{"formula": "HfSn2F8", "sg": "C2/m", "xc": "DFT-HSE06", "theoretical least direct gap [eV]": 5.39}
{"formula": "Ba4CaH4(CN2)3", "sg": "P4/mbm", "xc": "DFT-r2SCAN", "theoretical least direct gap [eV]": 2.51}
{"formula": "BaMg2Ga2N4", "sg": "P4/m", "xc": "r2SCANh", "theoretical least direct gap [eV]": 2.86, "density [g/cm³]": 5.31, "energy above competing phases [meV/atom]": -23}
{"formula": "LiBaPdAlS4", "sg": "I-4", "xc": "DFT-HSE06", "theoretical least direct gap [eV]": 1.49, "theoretical band gap with spin-orbit coupling [eV]": 1.48, "density [g/cm³]": 3.91, "energy above competing phases [meV/atom]": 76}